Comparing methods with experiment: cohesive energy

cubic CdF2
- calculated, diffusion Monte Carlo on cohesion (with LDA's fixed nodes): 3.45 eV/atom
- calculated, DFT-PBE: 3.2 eV/atom
- calculated, diffusion Monte Carlo, on the r²SCAN structure: 3.39 eV/atom
- measured: 229.8 kcal/mol, or 3.322 eV per atom
- measured: 3.32 eV per atom (heats of formation)

MnCl2 (R-3m)
- calculated, DFT-PBE: 3.37 eV/atom
- measured: 3.5 eV per atom (heats of formation)

SiO2 (P3121)
- calculated, r²SCAN+rVV10: 6.56 eV/atom
- calculated, diffusion Monte Carlo on cohesion (with LDA's fixed nodes): 6.52 eV/atom
- measured: 6.41 eV per atom (α-quartz)
- measured: 1859 kJ/mol, or 6.4226 eV per atom (α-quartz, 298 K, enthalpy of atomisation from thermochemical data)
- measured: 446 kcal/mol, or 6.45 eV per atom (quartz, 298 K)
- measured: 1857 kJ/mol, or 6.416 eV per atom (α-quartz, 298 K, atomisation enthalpy at 25 °C)

FeSe (P4/nmm)
- calculated, DFT-r2SCAN: 4.01 eV/atom
- measured: 707 kJ/mol, or 3.66 eV per atom (heats of formation)

α-GeTe (R3m)
- calculated, DFT-PBE: 3.17 eV/atom
- calculated, DFT-r2SCAN: 3.1 eV/atom
- calculated, the RPA on formation and cohesion (on r²SCAN's orbitals): 3.04 eV/atom
- measured: 589 kJ/mol, or 3.05 eV per atom (heats of formation)

KI (Fm-3m)
- calculated, DFT-PBE: 2.59 eV/atom
- calculated, DFT-r2SCAN: 2.76 eV/atom
- calculated, diffusion Monte Carlo on cohesion (with LDA's fixed nodes): 2.88 eV/atom
- measured: 122 kcal/mol, or 2.65 eV per atom
- measured: 124 kcal/mol, or 2.69 eV per atom
- measured: 125.1 kcal/mol, or 2.712 eV per atom
- measured: 2.7 eV per atom

marcasite FeTe2
- calculated, the RPA on formation and cohesion (on r²SCAN's orbitals): 3.12 eV/atom
- calculated, DFT-PBE: 3.42 eV/atom
- calculated, DFT-r2SCAN: 3.13 eV/atom
- measured: 3.02 eV per atom (atomization enthalpy at 298 K, from formation enthalpy)

Cr2N (P-31m)
- calculated, r²SCAN+rVV10: 4.58 eV/atom
- calculated, DFT-r2SCAN: 4.35 eV/atom
- calculated, RPA, on the r²SCAN structure: 4.38 eV/atom
- measured: 4.78 eV per atom (hexagonal, atomization enthalpy at 298 K, thermochemical cycle)

bowieite (Rh2S3)
- calculated, the RPA on formation and cohesion (on r²SCAN's orbitals): 4.45 eV/atom
- calculated, r²SCAN+rVV10: 4.82 eV/atom
- calculated, DFT-r2SCAN: 4.57 eV/atom
- measured: 4.61 eV per atom

Ti3O5 (C2/m)
- calculated, r²SCAN+rVV10: 6.91 eV/atom
- calculated, DFT-r2SCAN: 6.75 eV/atom
- calculated, DFT-PBE: 6.89 eV/atom
- measured: 6.5978 eV per atom (monoclinic, 0 K)

MgI2 (P-3m1)
- calculated, DFT-PBE: 2.44 eV/atom
- measured: 174.3 kcal/mol, or 2.519 eV per atom (298 K)
- measured: 2.52 eV per atom (heats of formation)

vulcanite CuTe
- calculated, DFT-r2SCAN: 3.16 eV/atom
- calculated, the RPA on formation and cohesion (on r²SCAN's orbitals): 2.83 eV/atom
- calculated, r²SCAN+rVV10: 3.39 eV/atom
- measured: 578 kJ/mol, or 3 eV per atom (heats of formation)